Calculated properties

When an O atom (of a hydroxyl; neighbours In at 2.17 Å (which has 6 O), In at 2.19 Å (3 O); H at 1.048 Å; 1.05 Å from the defect) at interstitial H (charge -1; as a hydroxyl; nearest metals Ga at 2.2 Å, In at 2.6 Å, In at 2.6 Å, Zn at 2.9 Å and In at 3.4 Å) in amorphous InGaZnO4 cooled from the melt at 270 K/ps is calculated with r²SCAN ΔSCF (remark: a learned potential made the glass; it may ionize in a larger cell; metals trap two of the electrons, and in HSE06 such forms are almost never as stable as charge +1; without the cell's charged background, about 0.2 eV higher per unit of positive charge), the core-level O 1s binding-energy shift (relative to its element's mean in the defect-free film) is 0.00 eV.